Computed values

| Compound | Symmetry | System | Functional | Remark | Result |
|---|---|---|---|---|---|
| baddeleyite-type hafnium dioxide | - | substitutional Ag on the Hf site (Ag_{Hf}), charge -2, spin 1/2, about C1 symmetry, nucleus: Ag with 4 O at 2.06 to 2.23 Å, part of the defect and with the most spin | HSE06 | - | spin density integrated over the atom's Voronoi cell 0.534 electrons; s-projected spin magnetization within the atom's PAW sphere -0.005 electrons; net p-electron spin within the atom's projector augmented-wave sphere -0.002 electrons; integrated d spin density inside the atomic PAW sphere 0.549 electrons |
| diamond cubic Si | Fd-3m | S on Si's site next to Se on Si's site, charge +1, spin 1/2, about C3v symmetry, nucleus: Si with 3 Si at 2.33 to 2.35 Å and 1 Se at 2.41 Å, 4.77 Å from the atom with the most spin, mean of 3 alike | HSE06 | probably depends on the cell's size; sensitive to the k-mesh | spin density integrated over the atom's Voronoi cell 0.046 electrons; s-projected spin magnetization within the atom's PAW sphere 0.002 electrons; net p-electron spin within the atom's projector augmented-wave sphere 0.014 electrons; integrated d spin density inside the atomic PAW sphere 0.001 electrons |
| 4H-SiC | P63mc | vanadium (V, which isn't a vacancy) on Si's site next to a vacancy of C, 4H polytype, charge -2, spin 1/2, on the hexagonal site of C and the quasi-cubic site of Si, about Cs symmetry, nucleus: Si with 3 C at 1.91 to 1.92 Å and 1 V at 2.49 Å, 2.49 Å from the atom with the most spin | PBEsol on HSE06 geometries | - | spin density integrated over the atom's Voronoi cell -0.012 electrons |
| alpha-quartz silicon dioxide | - | Hf–Hf complex (Hf_{Si}–Hf_{Si}), charge -1, spin 1/2, about C1 symmetry, nucleus: Hf with 4 O at 1.93 to 1.96 Å, part of the defect, 3.04 Å from the atom with the most spin | HSE06 | - | spin density integrated over the atom's Voronoi cell 0.247 electrons; s-projected spin magnetization within the atom's PAW sphere 0.005 electrons; net p-electron spin within the atom's projector augmented-wave sphere 0.010 electrons; integrated d spin density inside the atomic PAW sphere 0.110 electrons |
| zinc-blende Si0.5Ge0.5 | - | substitutional Mn on the Si site (Mn_{Si}), an ordered alloy, charge -1, spin 2, about Cs symmetry, nucleus: Si with 4 Ge at 2.36 to 2.41 Å, 3.99 Å from the atom with the most spin, mean of 2 alike | r2SCAN on HSE06 geometries | may be spin-contaminated | spin density integrated over the atom's Voronoi cell 0.018 electrons |
| diamond-cubic Ge | Fd-3m | Hg on Ge's site, at the measured lattice, charge -1, spin 1/2, about Cs symmetry, nucleus: Ge with 4 Ge at 2.45 Å, 3.94 Å from the atom with the most spin, mean of 2 alike | DD-PBE0 on HSE06 geometries | probably depends on the cell's size; sensitive to the k-mesh | spin density integrated over the atom's Voronoi cell 0.030 electrons |
| hexagonal lanthanum(III) oxide | P-3m1 | N–N complex (N_{O}–N_{O}), charge +1, spin 1/2, on the O site with 6 La at a mean 2.73 Å and the O site with 4 La at a mean 2.39 Å, about Cs symmetry, nucleus: La with 6 O at 2.35 to 2.78 Å and 1 N at 2.65 Å, 2.65 Å from the atom with the most spin | DD-PBE0 on HSE06 geometries | this charge is never the stable one | spin density integrated over the atom's Voronoi cell 0.020 electrons |
| ordered Hf0.5Zr0.5O2 | Pc | substitutional Co on the Hf site (Co_{Hf}), polar orthorhombic phase, Hf and Zr in alternate (001) planes, charge +1, spin 1, about C1 symmetry, nucleus: Zr with 7 O at 2.08 to 2.29 Å, 3.63 Å from the atom with the most spin | r2SCAN on HSE06 geometries | a lower, rearranged state exists; the ground state is unsure | spin density integrated over the atom's Voronoi cell 0.003 electrons |
| hafnium orthosilicate | I41/amd | substitutional Co on the Hf site (Co_{Hf}), charge -3, spin 1, about C2v symmetry, nucleus: Si with 4 O at 1.60 to 1.64 Å, 3.48 Å from the atom with the most spin, mean of 2 alike | HSE06 | - | spin density integrated over the atom's Voronoi cell 0.001 electrons |
| monoclinic ZrO2 | P21/c | C on O's site next to C on O's site, charge -1, spin 1/2, on the O site with 4 Zr at a mean 2.21 Å and the O site with 3 Zr at a mean 2.09 Å, about C1 symmetry, nucleus: Zr with 6 O at 2.08 to 2.29 Å and 1 C at 2.38 Å, 3.72 Å from the atom with the most spin | PBEsol on HSE06 geometries | this charge is never the stable one | spin density integrated over the atom's Voronoi cell 0.070 electrons |
| gallium(III) arsenide | - | Si–N complex (Si_{Ga}–N_{As}), charge 0, spin 1/2, about Cs symmetry, nucleus: Ga with 1 N at 2.16 Å and 3 As at 2.50 to 2.51 Å, 3.34 Å from the atom with the most spin, mean of 2 alike | PBEsol on HSE06 geometries | this charge is never the stable one; probably depends on the cell's size | spin density integrated over the atom's Voronoi cell 0.057 electrons |
| zinc-blende GaP | F-43m | Hf on Ga's site, charge -1, spin 1, about C3v symmetry, nucleus: P with 4 Ga at 2.35 to 2.36 Å, 5.98 Å from the atom with the most spin, mean of 6 alike | DD-PBE0 on HSE06 geometries | - | spin density integrated over the atom's Voronoi cell 0.010 electrons |
| beta-trisilicon tetranitride | - | vacancy–Hf complex (v_{N}–Hf_{Si}), charge 0, spin 1/2, on the N site with 3 Si at a mean 1.73 Å, about Cs symmetry, nucleus: Si with 3 N at 1.75 Å, 2.76 Å from the atom with the most spin | HSE06 | - | spin density integrated over the atom's Voronoi cell 0.207 electrons; s-projected spin magnetization within the atom's PAW sphere 0.038 electrons; net p-electron spin within the atom's projector augmented-wave sphere 0.062 electrons; integrated d spin density inside the atomic PAW sphere 0.009 electrons |
| gallium(III) nitride | - | substitutional Pt on the Ga site (Pt_{Ga}), charge +2, spin 1/2, about Cs symmetry, nucleus: Pt with 4 N at 1.96 to 1.98 Å, part of the defect and with the most spin | PBEsol on HSE06 geometries | - | spin density integrated over the atom's Voronoi cell 0.378 electrons |
| sinoite (disilicon dinitride oxide) | - | N–C complex (N_{O}–C_{N}), charge -1, spin 1/2, about C1 symmetry, nucleus: Si with 3 N at 1.62 to 1.76 Å and 1 C at 1.82 Å, 1.82 Å from the atom with the most spin | PBEsol on HSE06 geometries | - | spin density integrated over the atom's Voronoi cell 0.001 electrons |
| beta-gallia | C2/m | substitutional Sr on the Ga site (Sr_{Ga}), charge +1, spin 1, on the Ga site with 6 O at a mean 2.00 Å, about Cs symmetry, nucleus: O with 3 Ga at 1.87 to 2.08 Å, 2.36 Å from the atom with the most spin, mean of 2 alike | r2SCAN on HSE06 geometries | a lower, rearranged state exists | spin density integrated over the atom's Voronoi cell 0.346 electrons |
| carbon | Fd-3m | Sn–Be complex (Sn_{C}–Be_{C}), charge -1, spin 1/2, about C3v symmetry, nucleus: Sn with 6 C at 1.93 to 2.46 Å and 1 Be at 1.96 Å, part of the defect, 1.96 Å from the atom with the most spin | PBEsol on HSE06 geometries | - | spin density integrated over the atom's Voronoi cell 0.171 electrons |
| α-Al2O3 | R-3c | Ca on Al's site next to Hf on Al's site, charge +1, spin 1/2, about C1 symmetry, nucleus: Hf with 6 O at 2.00 to 2.07 Å, part of the defect, 5.35 Å from the atom with the most spin | DD-PBE0 on HSE06 geometries | - | spin density integrated over the atom's Voronoi cell 0.000 electrons |
| wurtzite AlN | P63mc | Zr on Al's site next to a vacancy of Al, charge -1, spin 1/2, about C1 symmetry, nucleus: Al with 4 N at 1.87 to 1.89 Å, 1.87 Å from the atom with the most spin | r2SCAN on HSE06 geometries | - | spin density integrated over the atom's Voronoi cell -0.001 electrons |